Computed values

| crystal | space group | case | method | electron effective mass m* [m_0] |
|---|---|---|---|---|
| Sc2In2GaN5 | R3m | +1% uniaxial strain along [0001] | DFT-PBEsol | 0.35 |